First-principles data

formula  case  method  result
gaseous SnF2Br2⁻  doublet, anion of: dibromodifluorotin  ωB97X-D3(BJ)  centre-to-ligand Sn–F distance 1.952 Å; centre-to-ligand Sn–Br distance 2.644 Å; angle subtended at Sn by two Br atoms 154 deg; smallest Br–Sn–F bond angle 98 deg; largest Br–Sn–F bond angle 99 deg; angle subtended at Sn by two F atoms 98 deg
gaseous SnF2I  name: difluoroiodotin  ωB97X-D3(BJ)  centre-to-ligand Sn–F distance 1.917 Å; Sn–I separation 2.647 Å; angle subtended at Sn by two F atoms 101 deg; angle F-Sn-I 109 deg
gaseous SnF(OH)2  name: fluorodihydroxotin  ωB97X-D3(BJ)  Sn–F separation 1.937 Å; centre-to-ligand Sn–O distance 1.957 Å; angle F-Sn-O 106 deg; angle subtended at Sn by two O atoms 104 deg
gaseous SnF(OH)⁺  doublet, cation of: fluoro(hydroxo)tin  ωB97X-D3(BJ)  Sn–F separation 1.871 Å; Sn–O separation 1.931 Å; angle F-Sn-O 111 deg
gaseous SnF4(CO)  name: carbonyltetrafluorotin  ωB97X-D3(BJ)  centre-to-ligand Sn–F distance 1.887 Å; Sn–C separation 2.688 Å; smallest C–Sn–F bond angle 76 deg; largest C–Sn–F bond angle 180 deg; smallest F–Sn–F bond angle 104 deg; largest F–Sn–F bond angle 115 deg
gaseous SnFCl2  name: dichlorofluorotin  ωB97X-D3(BJ)  Sn–F separation 1.916 Å; centre-to-ligand Sn–Cl distance 2.311 Å; angle subtended at Sn by two Cl atoms 109 deg; smallest Cl–Sn–F bond angle 105 deg; largest Cl–Sn–F bond angle 106 deg
gaseous SnF3⁺  singlet, cation of: tin trifluoride  ωB97X-D3(BJ)  centre-to-ligand Sn–F distance 1.838 Å; angle subtended at Sn by two F atoms 120 deg
gaseous SnFCl2⁻  singlet, anion of: dichlorofluorotin  ωB97X-D3(BJ)  Sn–F separation 1.989 Å; centre-to-ligand Sn–Cl distance 2.462 Å; angle subtended at Sn by two Cl atoms 97 deg; angle Cl-Sn-F 95 deg
gaseous SnF2(NH2)2⁺  doublet, cation of: diamidodifluorotin  ωB97X-D3(BJ)  centre-to-ligand Sn–F distance 1.874 Å; smallest tin–nitrogen internuclear separation (central atom to ligand) 1.945 Å; maximum centre-to-ligand Sn–N distance 2.188 Å; angle subtended at Sn by two F atoms 113 deg; smallest F–Sn–N bond angle 92 deg; largest F–Sn–N bond angle 122 deg